Crystal	System	Functional	Remark	Mean bond length of K [Å]	Effective coordination number of K	Mean bond length of Ta [Å]	Effective coordination number of Ta
defect pyrochlore KTaO3	stress-free, space group Fd-3m	r2SCAN+rVV10	not checked against measurements; the defect-pyrochlore cell's phonons weren't tested	2.707	6	1.984	6